Calculated properties

Q: What does ωB97X-D3(BJ) give for the gas-phase silylation Cu(P(CH3)3)(acac) + SiH4 → Cu(P(CH3)3)(SiH3) + Hacac (Hacac: acetylacetone (enol), acac: acetylacetonate)?
A: The length of the reacting Cu–O bond in the first reactant is 1.99 angstrom, the Mayer bond order in reactant 1 of the Cu–O bond involved in the reaction is 0.83, the q(Cu) (Hirshfeld, reactant 1) is 0.29 e, the reacting H-Si bond distance in reactant 2 is 1.48 angstrom and the H–Si Mayer bond order in the second reactant (reacting bond) is 0.96.

Q: What does ωB97X-D3(BJ) give for gaseous Cu(dmap)2 (name: bis(1-dimethylamino-2-propoxo)copper)?
A: The Cu–O distance (center to ligand) is 1.874 angstrom, the Cu–N distance (center to ligand) is 2.062 angstrom, the N-Cu-N bond angle is 180 °, the smallest N–Cu–O valence angle is 87 °, the widest angle at copper between Cu–N and Cu–O bonds is 93 ° and the O-Cu-O bond angle is 176 °.

Q: What does ωB97X-D3(BJ) give for the reactant complex of the gas-phase ligand exchange Cu(dmap)2 + SiH2Cl2 → Cu(dmap)Cl + SiH2ClOCH(CH2N(CH3)2)(CH3) (doublet; dmap: 1-dimethylamino-2-propoxide)?
A: The scissile Cu–O bond distance is 2.01 angstrom, the Cu-O Mayer bond order (bond broken by the reaction) is 0.80, the scissile Si–Cl bond distance is 2.13 angstrom, the Si-Cl Mayer bond order (bond broken by the reaction) is 0.94, the copper–chlorine distance for the bond that the reaction forms is 2.66 angstrom and the copper-chlorine bond order from Mayer analysis for the bond that the reaction forms is 0.25.

Q: What does ωB97X-D3(BJ) give for gaseous Cu(OMe)⁻ (doublet, anion of: methoxocopper)?
A: The distance between the copper and oxygen atoms is 1.888 angstrom.

Task: estimate the ωB97X-D3(BJ) result for gaseous Cu(O2CH)2 (name: bis(formato)copper).
Answer: Cu–O distance (center to ligand) 1.988 angstrom, min ∠O-Cu-O 66 ° and largest oxygen–copper–oxygen bond angle 180 °

Task: estimate the ωB97X-D3(BJ) result for gaseous CuO⁺ (triplet, cation of: copper monoxide).
Answer: distance between the copper and oxygen atoms 1.820 angstrom

Task: estimate the ωB97X-D3(BJ) result for the transition state of the gas-phase ligand exchange Cu(acac)2 + AlH3 → CuH(acac) + AlH2(acac) (doublet path, step 2 of 2; acac: acetylacetonate).
Answer: scissile Cu–O bond distance 1.97 angstrom, Cu-O Mayer bond order (bond broken by the reaction) 0.37, scissile Al–H bond distance 1.76 angstrom, Al-H Mayer bond order (bond broken by the reaction) 0.38, copper–hydrogen distance for the bond that the reaction forms 1.60 angstrom and copper-hydrogen bond order from Mayer analysis for the bond that the reaction forms 0.57

Task: estimate the ωB97X-D3(BJ) result for gaseous Cu(acac)2 (name: bis(acetylacetonato)copper).
Answer: Cu–O distance (center to ligand) 1.924 angstrom, min ∠O-Cu-O 87 ° and largest oxygen–copper–oxygen bond angle 180 °

Task: estimate the ωB97X-D3(BJ) result for an intermediate of the gas-phase ligand exchange Cu(acac)2 + AlH(CH3)2 → CuH(acac) + Al(acac)(CH3)2 (doublet, with both the old and the new bonds; acac: acetylacetonate).
Answer: scissile Cu–O bond distance 1.98 angstrom, Cu-O Mayer bond order (bond broken by the reaction) 0.54, scissile Al–H bond distance 1.73 angstrom, Al-H Mayer bond order (bond broken by the reaction) 0.42, copper–hydrogen distance for the bond that the reaction forms 1.64 angstrom and copper-hydrogen bond order from Mayer analysis for the bond that the reaction forms 0.55

Q: What does ωB97X-D3(BJ) give for gaseous Cu(OH)(Me-amd)⁻ (singlet, rearranged, anion of: (N,N'-dimethylacetamidinato)(hydroxo)copper)?
A: The distance between the copper and oxygen atoms is 1.842 angstrom and the shortest Cu–N interatomic distance is 1.899 angstrom.

Task: estimate the ωB97X-D3(BJ) result for the gas-phase protolysis Cu(acac)2 + HI → Cu(acac)I + Hacac (Hacac: acetylacetone (enol), acac: acetylacetonate).
Answer: length of the reacting Cu–O bond in the first reactant 1.92 angstrom, Mayer bond order in reactant 1 of the Cu–O bond involved in the reaction 1.16, q(Cu) (Hirshfeld, reactant 1) 0.65 e, reacting H-I bond distance in reactant 2 1.61 angstrom and H–I Mayer bond order in the second reactant (reacting bond) 0.99

Q: What does ωB97X-D3(BJ) give for the transition state of the gas-phase ligand exchange Cu(dmap)2 + BH3 → CuH(dmap) + BH2OCH(CH2N(CH3)2)(CH3) (doublet path, step 2 of 2; dmap: 1-dimethylamino-2-propoxide)?
A: The scissile Cu–O bond distance is 2.07 angstrom, the Cu-O Mayer bond order (bond broken by the reaction) is 0.31, the scissile B–H bond distance is 1.85 angstrom, the B-H Mayer bond order (bond broken by the reaction) is 0.26, the copper–hydrogen distance for the bond that the reaction forms is 1.57 angstrom and the copper-hydrogen bond order from Mayer analysis for the bond that the reaction forms is 0.71.